tetragonal Pb7S5Se2 [#139] by DD-RSH-CAM => calculated widest gap near the Fermi level 0.579 eV, calculated gap between filled and empty levels 0.579 eV
trigonal ZrSrTeO6 [#149] by DFT-HSE06 => calculated widest gap near the Fermi level 4.520 eV, calculated gap between filled and empty levels 4.520 eV